Computed values

- amorphous In-Zn mixed oxide with a molar In-to-Zn ratio of 1:5, Zn atom (bonded to 4 O; 3.97 Å from the defect) at interstitial H (charge -1; as H on metal; nearest metals Zn at 1.6 Å, Zn at 1.7 Å, Zn at 2.4 Å, Zn at 2.5 Å and In at 3.1 Å): LAK on r2SCAN geometries (remark: such values missed their lab check; a learned potential made the glass; usually not the lowest form at this charge; the sign means little, as η is near 1) ⁶⁷Zn quadrupolar coupling constant C_Q -25.6 MHz